With PET-OMat-S+D3(BJ) (machine-learned potential), we obtain for rutile MgF2 (P42/mnm) a lowest q = 0 optical phonon frequency ν_opt (minus sign if imaginary) of -39.46 cm^-1.

With vdW-DF-cx, we obtain for YPb3 (Pm-3m) (on the lattice of CaPb3) a lowest q = 0 optical phonon frequency ν_opt (minus sign if imaginary) of 59.33 cm^-1.

With GFN1-xTB (tight binding), we obtain for fluorite-type CoSi2 (Fm-3m) a lowest q = 0 optical phonon frequency ν_opt (minus sign if imaginary) of 309.0 cm^-1.

With PBEsol, we obtain for monoclinic ordered Sn₀.₅Ge₀.₂₅Si₀.₂₅O₂ (#6) a lowest q = 0 optical phonon frequency ν_opt (minus sign if imaginary) of 121.1 cm^-1.

Calculations on ScCu2 (I4/mmm) (-1.6% biaxial strain in the (001) plane) with PET-MAD-S 1.6 (machine-learned potential) yield a lowest q = 0 optical phonon frequency ν_opt (minus sign if imaginary) of 165.8 cm^-1.

With PET-OMAD-S (machine-learned potential), we obtain for rhombohedral ordered In₀.₅Ga₀.₅P₀.₅Sb₀.₅ (#160) a lowest q = 0 optical phonon frequency ν_opt (minus sign if imaginary) of 30.64 cm^-1.

Calculations on L12 Au₃Ni (external pressure of 4 GPa) with PBE yield a lowest q = 0 optical phonon frequency ν_opt (minus sign if imaginary) of 88.13 cm^-1.

With PBE, we obtain for Sr2HfSnO6 (Fm-3m) (at 6 GPa) a lowest q = 0 optical phonon frequency ν_opt (minus sign if imaginary) of -174.3 cm^-1.

Calculations on monoclinic ordered Ge₀.₂₅Si₀.₇₅ (#10) (+2.4% biaxial strain parallel to (001)) with r²SCAN yield a lowest q = 0 optical phonon frequency ν_opt (minus sign if imaginary) of 89.49 cm^-1.

Calculations on rhombohedral ordered Ga₀.₆In₀.₄P (#160) with GFN1-xTB (tight binding) yield a lowest q = 0 optical phonon frequency ν_opt (minus sign if imaginary) of 39.57 cm^-1.

With PBE, we obtain for hexagonal TiAl (#187) a lowest q = 0 optical phonon frequency ν_opt (minus sign if imaginary) of 178.9 cm^-1.

Calculations on hexagonal PbSn (#194) with PET-MAD-S 1.6 (machine-learned potential) yield a lowest q = 0 optical phonon frequency ν_opt (minus sign if imaginary) of 40.02 cm^-1.

Calculations on YSn2 (Fd-3m) with r²SCAN yield a lowest q = 0 optical phonon frequency ν_opt (minus sign if imaginary) of -52.00 cm^-1.

Calculations on 2H-AlN (external pressure of 10 GPa) with PBEsol yield a lowest q = 0 optical phonon frequency ν_opt (minus sign if imaginary) of 233.8 cm^-1, a mean electronic dielectric constant ε∞ of 4.499, a direction-averaged n(0) of 2.121 and a refractive index difference ne − no of 0.054. Measurements on AlN (P63mc) at ambient pressure find an electronic permittivity of 4.6. Measurements on AlN (wurtzite, P63mc) at ambient pressure find a refractive index of 2.2 (300 K).

Calculations on trigonal Pb₃S₂Te (#164) with LDA yield a lowest q = 0 optical phonon frequency ν_opt (minus sign if imaginary) of 31.47 cm^-1.

With SevenNet-0 (machine-learned potential), we obtain for tetragonal ordered W₀.₅Mo₀.₅O₃ (#99) a lowest q = 0 optical phonon frequency ν_opt (minus sign if imaginary) of -66.47 cm^-1.

With r²SCAN, we obtain for a sheet of InGaS2 (on the lattice of InGaSe2) a lowest q = 0 optical phonon frequency ν_opt (minus sign if imaginary) of 58.05 cm^-1.

Calculations on fluorite PrO₂ with PET-OMat-S (machine-learned potential) yield a lowest q = 0 optical phonon frequency ν_opt (minus sign if imaginary) of 211.4 cm^-1.

Calculations on Al4P3As (R-3m) with GFN1-xTB (tight binding) yield a lowest q = 0 optical phonon frequency ν_opt (minus sign if imaginary) of 88.04 cm^-1.

With SevenNet-0 (machine-learned potential), we obtain for trigonal HfNbN₂ (#164) a lowest q = 0 optical phonon frequency ν_opt (minus sign if imaginary) of 83.68 cm^-1.

With PBEsol, we obtain for hexagonal InAlO₃ (#194) (-1% strain applied along the [0001] axis) a lowest q = 0 optical phonon frequency ν_opt (minus sign if imaginary) of 92.23 cm^-1, a mean electronic dielectric constant ε∞ of 3.943, a direction-averaged n(0) of 1.986 and a refractive index difference ne − no of -0.056.

With PBEsol, we obtain for CuPt-ordered InAlP2 (R3m) a lowest q = 0 optical phonon frequency ν_opt (minus sign if imaginary) of 75.21 cm^-1.

With GFN1-xTB (tight binding), we obtain for InGaPAs (P3m1) a lowest q = 0 optical phonon frequency ν_opt (minus sign if imaginary) of 38.50 cm^-1.

With PBE, we obtain for hcp Fe (#194) (remark: doubtful) a lowest q = 0 optical phonon frequency ν_opt (minus sign if imaginary) of 234.6 cm^-1.